DFT results

PbSiGe2 (P-4m2) was studied in revTPSS, where its electronic density of states near the Fermi level (within about 0.4 eV) equals 0.140 states/eV per atom.